Computed values

gallium mononitride (GaN), Cd replacing Ga, charge 0, spin 1/2, about Cs symmetry, nucleus: Ga with 4 N at 1.93 to 1.94 Å, 1.94 Å from the atom with the most spin, mean of 2 alike by r2SCAN on HSE06 geometries -> quadrupole coupling eQVzz/h of ⁶⁹Ga 8.74 MHz, net spin on the atom (in its Voronoi cell) -0.004 electrons
solid Cu(hfac)2(C4H4N2) (C4H4N2 has SMILES c1cncnc1), molecules joined by long bonds, space group I41cd, 8 formula units per primitive cell by rev-vdW-DF2 (remark: this method missed its lab check on differences between like compounds; this functional's sublimation energies depend on the pseudopotentials) -> static sublimation energy (no vibrations) 138.2 kJ/mol, sublimation enthalpy at 298 K (estimated as the static energy minus 2RT) 133.2 kJ/mol, energy to separate the crystal into unrelaxed molecules 159.5 kJ/mol, energy change of a free molecule on relaxing from its shape in the crystal -21.3 kJ/mol
reaction Ru(CH2CHCHCH2)(PhEt)* → Ru(CH2CHCHCH)(PhEt)* + H* on Ru(10-15) precovered with 1.2 PhEt per nm², 1.69 nm² cell, PhEt: ethylbenzene by r2SCAN+rVV10//rev-vdW-DF2 (remark: the same calculation in rev-vdW-DF2 missed its lab check on clean surfaces' barriers; it binds differently on the clean surface) -> energy of the transition state less that on the clean surface, both relative to the gas -0.71 eV
a-In-Ga-O (cation ratio In:Ga = 1:5), In atom (bonded to 6 O; 3.39 Å from the defect) at an O vacancy holding one H (charge -1; as H on metal; the missing O was bonded to 4 Ga; nearest metals Ga at 1.4 Å, Ga at 1.8 Å, Ga at 2.3 Å, Ga at 2.5 Å and Ga at 3.3 Å) by DFT (r2SCAN) (remark: not checked against measurements; a learned potential made the glass; it may ionize in a larger cell; metals trap two of the electrons, and in HSE06 such forms are almost never as stable as charge +1; without the cell's charged background, about 0.2 eV higher per unit of positive charge; with the core hole its sign may differ) -> initial-state In 1s binding-energy shift (relative to its element's mean in the defect-free film) 0.22 eV, initial-state In 1s binding-energy shift (relative to the same atom without the defect) 0.18 eV